Computed values

Q: What does PET-MAD-S 1.6 (machine-learned potential) give for Al1 In1 N1 Sb1 [R3m, #160]?
A: The G_Hill is 25.96 GPa, the E_VRH is 69.16 GPa, the elastic stiffness coefficient c11 is 101.2 GPa, the elastic stiffness coefficient c12 is 46.22 GPa, the elastic stiffness coefficient c13 is 46.72 GPa and the elastic stiffness coefficient c33 is 142.9 GPa.

Q: What does PET-MAD-S 1.6+D3(BJ) (machine-learned potential) give for ordered Ga₀.₈Al₀.₂As₀.₂P₀.₂Sb₀.₆ [P1, #1]?
A: The G_Hill is 35.91 GPa, the E_VRH is 89.78 GPa, the highest Gamma-point phonon wavenumber of the calculated cell is 380.7 cm-1 and the mixing energy relative to Ga₄AlAs₂Sb₃ and Ga₄AlP₂Sb₃ in the Cm structure is -0.152 meV atom⁻¹.

Q: What does PBE+D3(BJ) give for ordered In₀.₈Al₀.₂P [R3m, #160]?
A: The G_Hill is 33.17 GPa, the E_VRH is 85.70 GPa, the elastic stiffness coefficient c11 is 119.8 GPa and the elastic stiffness coefficient c12 is 46.32 GPa.

Task: estimate the PBEsol result for ordered ZnGe₀.₅Si₀.₅N₂ [Pc, #7].
Answer: G_Hill 108.0 GPa and E_VRH 273.4 GPa

Task: estimate the SevenNet-0 (machine-learned potential) result for Zn3S2Te [R3].
Answer: G_Hill 18.74 GPa, E_VRH 50.60 GPa, elastic stiffness coefficient c11 82.80 GPa, elastic stiffness coefficient c12 47.14 GPa, elastic stiffness coefficient c13 38.76 GPa and elastic stiffness coefficient c33 92.45 GPa

Task: estimate the SevenNet-l3i5 (machine-learned potential) result for HfIr3Co3As4 [Amm2].
Answer: G_Hill 42.40 GPa, E_VRH 119.2 GPa and highest Gamma-point phonon wavenumber of the calculated cell 297.9 cm-1

Task: estimate the PBE result for Cd3Hg2Te5 [R3m].
Answer: G_Hill 12.69 GPa, E_VRH 33.94 GPa, elastic stiffness coefficient c11 55.27 GPa, elastic stiffness coefficient c12 26.43 GPa and elastic stiffness coefficient c13 22.65 GPa

Task: estimate the PET-OMAD-S (machine-learned potential) result for In4GaP5 [Imm2].
Answer: G_Hill 32.15 GPa and E_VRH 83.08 GPa

Task: estimate the PET-OMAD-S (machine-learned potential) result for ordered Mg₀.₅Zn₀.₅S₀.₂₅Te₀.₇₅ [Cm, #8].
Answer: G_Hill 17.68 GPa and E_VRH 46.91 GPa

Task: estimate the r2SCAN+D3(BJ) result for Bi2 Cl8 Hg3 S2 [C2/m, #12].
Answer: G_Hill 11.57 GPa, E_VRH 30.91 GPa and νH 0.336

Task: estimate the MACE-MPA-0 (machine-learned potential) result for ScGaAl6N8 [F-43m].
Answer: G_Hill 94.94 GPa, E_VRH 241.5 GPa, highest Gamma-point phonon wavenumber of the calculated cell 737.1 cm-1 and mixing energy relative to GaAl₃N₄ and ScAl₃N₄ in the P4̄3m structure 7.151 meV atom⁻¹

Task: estimate the PET-OMat-S (machine-learned potential) result for Mn1 N1 V1 [I4₁md, #109].
Answer: G_Hill 77.14 GPa, E_VRH 187.0 GPa, elastic stiffness coefficient c11 354.3 GPa, elastic stiffness coefficient c12 63.23 GPa, elastic stiffness coefficient c13 32.31 GPa and elastic stiffness coefficient c33 129.8 GPa

Q: What does PET-MAD-S 1.6 (machine-learned potential) give for Hg3 Se5 Te1 Zn3 [P31m, #157]?
A: The G_Hill is 18.23 GPa, the E_VRH is 48.78 GPa, the highest Gamma-point phonon wavenumber of the calculated cell is 203.5 cm-1 and the mixing energy relative to HgZnSe₂ and HgZnTe₂ in the P3m1 structure is -0.891 meV atom⁻¹.

Q: What does MACE-MPA-0 (machine-learned potential) give for Ge2 Hf1 O8 Sn1 [I4̄m2, #119]?
A: The G_Hill is 74.63 GPa, the E_VRH is 198.1 GPa, the elastic stiffness coefficient c11 is 325.5 GPa, the elastic stiffness coefficient c12 is 77.81 GPa, the elastic stiffness coefficient c13 is 133.8 GPa and the elastic stiffness coefficient c33 is 405.1 GPa.

Q: What does PET-OMAD-S (machine-learned potential) give for ordered Cd₀.₅Zn₀.₅Se₀.₇₅Te₀.₂₅ [Cm, #8]?
A: The G_Hill is 18.56 GPa, the E_VRH is 49.70 GPa, the νH is 0.339, the isotropic aggregate VP is 3.674 km s⁻¹, the polycrystalline shear wave velocity is 1.815 km s⁻¹ and the Debye characteristic temperature from elastic data is 203.4 K.

Q: What does PET-MAD-S 1.6+D3(BJ) (machine-learned potential) give for Zr2TiSnN4Cl4 [Fmm2]?
A: The G_Hill is 27.25 GPa, the E_VRH is 68.45 GPa, the highest Gamma-point phonon wavenumber of the calculated cell is 796.6 cm-1, the mixing energy relative to ZrTiN₂Cl₂ and ZrSnN₂Cl₂ in the Pmm2 structure is -12.05 meV atom⁻¹ and the νH is 0.256.